Simulation summary

Formula; Symmetry; Case; Functional; Remark; Result
Rh; Fm-3m, cubic; suspended (111)-oriented film, 0.88 nm in thickness,, 4 atomic layers, 300 K, current along [10-1]; RPBE on rescaled r2SCAN geometries; not checked against measurements; "ballistic conductance per unit width for a Fermi level shift of -0.2 eV 22.3 G₀/nm; ballistic conductance per unit width for a Fermi level shift of -0.1 eV 21.9 G₀/nm; ballistic conductance per unit width for a Fermi level shift of +0.1 eV 20.1 G₀/nm; ballistic conductance per unit width for a Fermi level shift of +0.2 eV 20.1 G₀/nm"
MoO2* → MoO* + O* on Mo(111); -; -; rev-vdW-DF2; this method puts whole depositions too far uphill; energy change of the surface reaction, each species adsorbed on its own 0.47 eV
amorphous phase of InGaZnO4 (270 K/ps quench); -; "Zn atom (with a share of the trapped electrons; neighbours O at 1.93, 2.02 and 2.24 Å; nearest metal Zn at 2.42 Å; 3.48 Å from the defect) at interstitial H (charge -1; as a hydroxyl; nearest metals In at 2.7 Å, In at 2.8 Å, Ga at 3.2 Å, In at 3.5 Å and Zn at 3.5 Å)"; HSE06 ΔSCF on r2SCAN geometries; "not checked against measurements; a learned potential made the glass; it may ionize in a larger cell; metals trap two of the electrons, and in HSE06 such forms are almost never as stable as charge +1; without the cell's charged background, about 0.2 eV higher per unit of positive charge"; Zn 2p XPS binding energy shift vs. the mean over Zn atoms in the defect-free film -0.29 eV
gas-phase reaction Zr(N(CH3)2)4 → Zr(CH3NCH2)(N(CH3)2)2 + HN(CH3)2; -; -; ωB97M(2)//PBE0-D3(BJ); "the same calculation in ωB97M-V missed its lab check on main-group barriers; the saddle lies below the separated products"; ΔH‡ at 298 K for one step 149.2 kJ mol⁻¹
gas-phase dissociative ionization e⁻ + NHEt → CH2=NH + CH3⁺ + 2 e⁻; -; parent molecule: ethylaminyl radical; r2SCAN-D4//ωB97X-D3(BJ); not checked against measurements; thermochemical reaction threshold ΔE(0 K) 11.09 eV
dissociative (e,2e) reaction of gas-phase SnCl3(NiPr2) leading to neutral SnCl3 and structurally rearranged NiPr2⁺; -; -; ωB97M-V//ωB97X-D3(BJ); not checked against measurements; thermochemical reaction threshold ΔE(0 K) 7.64 eV
a-Si3N4 with 4.3 NH2/nm² and 4.3 NH/nm²; -; "bis(ethylcyclopentadienyl)ruthenium adsorbed on a full inhibitor layer of 2,2,6,6-tetramethyl-3,5-heptanedione (enol) (bound by Hthd + NH2* → C11H19O2* + NH3; 1.7 per nm²), less one molecule per cell,, 1.16 nm² cell"; transition-state theory on r2SCAN+rVV10; "not checked against measurements; crowded by its periodic images; one patch of a glass that a learned potential made; the reference layer relaxed to a lower form; the slab has a lower form; with estimated vibrations"; "Arrhenius desorption activation energy of the intact molecule at 250 °C 0.93 eV; base-10 logarithm of the Arrhenius A factor for non-dissociative desorption in s⁻¹ at 250 °C 18.2; 150 °C rate constant for desorption as the intact molecule, as log10(k/s⁻¹) 7.1; 250 °C rate constant for desorption as the intact molecule, as log10(k/s⁻¹) 9.3; 350 °C rate constant for desorption as the intact molecule, as log10(k/s⁻¹) 10.7"
SiO2 (amorphous, Si-CH3 coverage 4.1 nm⁻²); -; "C atom (in CH3; bonded to 3 H, and to Si of the surface) of reacted InMe3 (split into C2H6In (on O) and CH3 (on Si)), coverage 0.69 per nm²"; PBEsol ΔSCF on r2SCAN+rVV10 geometries; "not checked against measurements; one small patch, and a learned potential made the glass; other products may be lower"; C 1s binding energy shift with respect to C bound to 3 H and one In in gaseous trimethylindium 0.27 eV
p-OSG (SiCOH) with 2 CH3 per 3 Si (cell composition Si27C18O45H54); -; reaction Si-O + H2 → Si-H + H-O of one molecule with one Si-O bond, at one 1.62 Å bond picked as typical, with the attacked Si bonded to 3 O and 1 C, and the leaving O to 2 Si at an angle of 139° to the bond, before the molecule comes; r2SCAN+rVV10; the glass is a bond-switching model; "net atomic charge on the attacked Si (Bader) 3.16 e; Bader charge on the leaving O atom -1.64 e"
Pd7Ga3; C2/m, monoclinic; r2SCAN structure, axes b < c < a; r2SCAN + SOC + Boltzmann transport with a constant mean free path; not checked against measurements; "orbital contribution to the transverse MR ratio (3-axis avg., B·λ = 100 T·nm) 2.2 %; orbital contribution to the transverse MR ratio (3-axis avg., B·λ = 1000 T·nm) 54 %; longitudinal orbital magnetoresistance Δρ/ρ at Bℓ = 100 T nm, averaged over three axes 1.1 %; longitudinal orbital magnetoresistance Δρ/ρ at Bℓ = 1000 T nm, averaged over three axes 28 %"
amorphous Al2O3 with 7.2 OH/nm²; -; reaction O-H* + HBpin → O-B(pin)* + H2 (HBpin = pinacolborane), 1.11 nm² cell; rev-vdW-DF2//r2SCAN+rVV10; "r2SCAN+rVV10 missed its lab check on barriers; a higher saddle may lie on the way; includes a surface proton's move; one patch of a glass that a learned potential made; other bonds change too; the slab has a lower form"; reaction barrier from the adsorbed state 0.74 eV
TiSi2; Fddd, orthorhombic; Ta_Ti center, with a the shortest axis and c the longest; r2SCAN; -; "relaxation volume in a 192-site supercell 1.2 Å3; minimum interatomic distance between the defect atom and Si 2.58 Å; Bader charge on the Ta point-defect atom 0.88 e"
amorphous mixed oxide of indium, gallium and zinc in the atomic proportions 2:1:1; -; "O atom (bonded to 2 In, 1 Ga and 1 Zn; 2.71 Å from the defect) at an O vacancy holding one H (charge +1; as H on metal; the missing O was bonded to 1 In, 1 Ga and 1 Zn; nearest metals Ga at 1.7 Å, Zn at 2.1 Å, In at 2.1 Å, In at 3.6 Å and In at 3.8 Å)"; LAK on r2SCAN geometries; "such values missed their lab check; a learned potential made the glass"; C_Q(¹⁷O) -1.53 MHz
monoclinic HfO2; P21/c; Ni on Hf's site, net spin 1 μB at charge +1 and 2 μB at charge 0; HISS; "the same atoms are lower as another defect; the spin is unsure; such values missed their lab check"; Eem for electron capture at q = +1 (vertical, if radiative) 4.46 eV
the gas-phase dissociation C2F5CH=CH2⁺ → CH2CHCF2CF2⁺ + F; -; parent molecule: 3,3,4,4,4-pentafluoro-1-butene; ωB97M-V//ωB97X-D3(BJ); not checked against measurements; ΔE_diss(0 K) 2.82 eV
SiF2 adsorbate on Si(111) with a complete Si–H termination layer; -; coverage 0.87 per nm², intact; r2SCAN+rVV10; -; "d_min(Si_ads-H_surf) 2.01 Å; maximum change in Si–F bond length upon adsorption 0.015 Å"
Ag(111) (clean surface); -; ordered monolayer of the thiol C12H10S (R-SH → RS* + ½ H2, R = biphenyl-4-yl), 3.97 molecules per nm², 2 per cell; optB88-vdW on rev-vdW-DF2 geometries; "not checked against measurements; without the metal adatoms that real thiolates bind"; energy of reaction per attached molecule starting from the unfunctionalised substrate and the gas (negative if downhill) -1.64 eV
CdTe; F-43m, cubic; in tension along [100], other stresses relaxed; r2SCAN; -; "volume strain εV in tension at ε = 15% 3.2 %; volume strain εV in tension at ε = 17.5% 3.9 %; volume strain εV in tension at ε = 20% 4.6 %; volume strain εV in tension at ε = 22.5% 5.5 %; volume strain εV in tension at ε = 25% 6.4 %; volume strain εV in tension at ε = 27.5% 7.4 %"
single Hf atom on freestanding pristine monolayer 1T-SnS2; -; where it lands; r2SCAN+rVV10; -; "Bader charge of Hf 1.89 e; closest Hf–S distance 2.37 Å; closest Hf–Sn distance 2.77 Å"
cyclo[C(CH2CH3)CH2CH2CH2CH2]* on Si-terminated IrSi(011) (lattice axes b < a < c); -; -; rev-vdW-DF2; this method missed its lab check; energy of formation from CH4(g) and H2(g) 3.95 eV
interstitial O2 in an amorphous In–Ga–Zn oxide with atomic ratio In:Ga:Zn = 1:4:1; -; at a site beside a void where it rests at charge 0 as a triplet O2 molecule, with O bonded to Zn at 2.37 Å, and O bonded to Zn at 2.50 Å; HSE06 (relaxed in HSE06); "a learned potential made the glass; not checked against measurements, and a related check on crystals missed; one site in one model"; "(0/2−) level's depth below the conduction band minimum 0.68 eV; (0/1−) level's depth below the conduction band minimum 1.03 eV; (1−/2−) level's depth below the conduction band minimum 0.32 eV"
4H-SiC; P63mc; B on Si's site next to a vacancy of C, 4H polytype, charge +1, on the C site with 4 Si at 1.88 to 1.90 Å and the Si site with 4 C at 1.89 to 1.90 Å, atom: B with 3 C at 1.64 Å, part of the defect; HSE06 ΔSCF on r2SCAN geometries; such values missed their lab check, which had only other elements; ΔEB(B 1s) relative to B_Si (q = -1) 1.36 eV
Sb-doped 4H-SiC (P6₃mc, 1.0×10²¹ cm⁻³, 2.08% of Si sites substituted); -; periodic array of neutral dopants, site beside 4 C (hexagonal), at the undoped r2SCAN lattice, site symmetry 3m, no spin-orbit coupling; HSE06 on r2SCAN geometries; "this method missed its lab check; another form is close in energy, and other methods may prefer it"; "EF − E_VBM 3.420 eV; conduction-electron optical mass m_opt 0.417 m_e; bare plasma frequency ωp 1.83 eV"
vacuum-separated ZrO2 (101) slab containing 8 cation planes and constructed from the non-centrosymmetric orthorhombic structure (space group Pca2_1); -; polar axis c, with 1 × (F⁻ added on the positive face and O replaced by F on the negative face) per 37 Å² cell; HSE06 on r2SCAN+rVV10 geometries; "this method missed its lab check; the k-mesh can miss a band edge"; "ionisation energy from the bulk band edge (polarisation's positive face) 7.61 eV; E_vac − E_VBM(bulk) at the negative polar surface 8.28 eV"
bare (111) face of copper; -; "(cyclopentadienyl)tris(dimethylamido)hafnium adsorbed on a full inhibitor layer of benzenethiol (bound by PhSH → C6H5S* + ½ H2; 5.4 per nm²), less one molecule per cell,, 1.48 nm² cell"; rev-vdW-DF2//r2SCAN+rVV10; not checked against measurements; adsorption energy for molecular (undissociated) adsorption, negative if favorable -0.58 eV
MgO; Fm-3m; in shear on (110) along [001], other stresses relaxed; r2SCAN; past the first instability in r2SCAN; "d_min(Mg–O) at peak stress (neighbor pairs of the unstrained lattice) 2.03 Å; d_max(Mg–O) at peak stress over pairs that are neighbors at zero strain 2.23 Å"
Ru; P6_3/mmc, hexagonal; (30-31) surface, unreconstructed, terrace ending in a close pair of planes, vicinal to (10-10), lowest-energy edge termination in PBEsol, whose least coordinated atom is Ru with 8 neighbours; LDA on rescaled PBEsol geometries; not checked against measurements; specific surface energy 3.64 J m⁻²
bixbyite In2O3; -; (Ga_In + V_In) complex, charge 0, spin 1/2, on the In site with 6 O at a mean 2.19 Å and the In site with 6 O at a mean 2.19 Å, about C1 symmetry, nucleus: In with 6 O at 2.10 to 2.47 Å, 3.33 Å from the atom with the most spin; HSE06; the isotropic part lacks core polarization; "principal ¹¹⁵In hyperfine coupling constant of smallest magnitude -29.1 MHz; A(¹¹⁵In) principal value (second largest in magnitude) -30.6 MHz; ¹¹⁵In HFC tensor principal value of greatest magnitude -31.8 MHz"
electron-impact fragmentation of AsH2 gas into the cation AsH⁺ and the atomic anion H⁻; -; -; r2SCAN-D4//ωB97X-D3(BJ); not checked against measurements; thermochemical reaction threshold ΔE(0 K) 12.05 eV
P21/c monoclinic HfO2 doped with Ce on 6.25% of cation sites, dopants filling adjacent cation planes in turn, planes normal to b of the polar phase; -; stress-free, Hf30Ce2O64 cell; r2SCAN+rVV10; -; "orientationally averaged static dielectric constant, clamped cell 18.2; lowest principal low-frequency permittivity at constant strain, electronic plus ionic 15.1; second-largest principal static permittivity at constant strain 18.9; largest eigenvalue of the static dielectric tensor at fixed strain 20.7"
reaction AlH(hfac)* → Al(hfac)* + H* on Ir(111); -; hfac: hexafluoroacetylacetonate; harmonic transition-state theory on optB88-vdW//rev-vdW-DF2; "the same calculation in rev-vdW-DF2 missed its lab check on barriers; the barrier may be far too high, as the path may not begin at the reactant's lowest pose"; common logarithm of the rate constant of the back reaction in s⁻¹ per site, at 300 °C and unit coverages 8.8
B-substituted Al0.75Sc0.25N in the layered hexagonal phase, kept flat, with B at 2.08% cation-site occupancy; -; stress-free, one quasi-random Al35Sc12BN48 cell; r2SCAN+rVV10; -; "average Bader charge of Al 2.51 e; average Bader charge of Sc 1.88 e; average Bader charge of B 2.24 e; average Bader charge of N -2.35 e"